{"compound": "K2GeMoN4", "space_group": "I-4, tetragonal", "method": "PBEsol", "calculated band gap [eV]": 1.99}
{"compound": "Hg3MgS2Se2", "space_group": "R3m, rhombohedral", "method": "HSE06", "calculated band gap [eV]": 0.00}
{"compound": "PbK2Se2O8", "space_group": "R-3m, rhombohedral", "method": "r²SCAN+rVV10", "calculated band gap [eV]": 4.33}
{"compound": "Sb2S", "space_group": "P4/nmm, tetragonal", "method": "optB88-vdW", "calculated band gap [eV]": 0.00}
{"compound": "SnC2O4", "space_group": "C2/c", "method": "HSE06", "calculated band gap [eV]": 3.79}
{"compound": "CoAgP", "space_group": "P4/nmm, tetragonal", "method": "SOGGA", "calculated band gap [eV]": 0.00}
{"compound": "YZnP", "space_group": "P-6m2", "method": "HSE06", "calculated band gap [eV]": 0.00}
{"compound": "LiInS2 (lithium indium disulfide)", "space_group": "P-4m2, tetragonal", "method": "r2SCAN", "calculated band gap [eV]": 2.39, "measured": "LiInS2 (Pna21): band gap 3.6 eV"}